r²SCAN predicts that Sr2Mg5In3 in Ibam, #72 has a worst-axis ρ_0λ of 29.9 ×10⁻¹⁶ Ω m².
r²SCAN predicts that PdCu14As in Amm2, #38 has an average volume per atom of 12.0 Å^3/atom.
r²SCAN+rVV10 gives Ca2PbCdCl8 in P2/m, #10 an average Bader volume of Ca of 13.3 Å3, an average Bader volume of Pb of 24.1 Å3, an average Bader volume of Cd of 15.9 Å3 and an average Bader volume of Cl of 32.7 Å3.
r²SCAN predicts that SrAu10Al2 in Fmmm, #69 (remark: metallic, and in good metals electrons carry most of the heat) has a B/G ratio of 4.84, a longitudinal acoustic velocity of 3.05 km s⁻¹, a shear-wave speed c_s of 1.23 km s⁻¹, a Debye sound velocity v_D of 1.39 km s⁻¹, a Debye temperature θ_D of 155 K and a minimal lattice thermal conductivity (k_min) of 0.43 W/(m·K).
r²SCAN gives PtAu in R-3m, #166 a 5d orbital population per Pt atom (occupied states) of 9.0, a centre of gravity of the occupied Pt 5d states with respect to the Fermi energy of -2.91 eV, a 5d orbital population per Au atom (occupied states) of 9.7 and a centre of gravity of the occupied Au 5d states with respect to the Fermi energy of -4.24 eV.
r²SCAN+U predicts that CrTi2F9 in C2, #5 has a μ_0M of 0.066 T.
r²SCAN predicts that LaSn2Ge in P4/mmm has a small-sphere absorption in water over the 400–700 nm range of 13 μm²/μm³ and a small-sphere absorption in water over the 700–1350 nm range of 3.0 μm²/μm³.
r²SCAN predicts that Sc3Zr2In3 in Immm, #71 has a partial DOS of Sc 3d states at E_F per eV and Sc atom of 0.66, a partial DOS of Zr 4d states at E_F per eV and Zr atom of 1.01, a partial DOS of In 5s states at E_F per eV and In atom of 0.018 and a partial DOS of In 5p states at E_F per eV and In atom of 0.27.